First-principles data

- Sr2SeS in P4/mmm: PET-OMat-S (machine-learned potential) energy of mixing from SrS and SrSe in the Fm-3m structure 14.06 meV/atom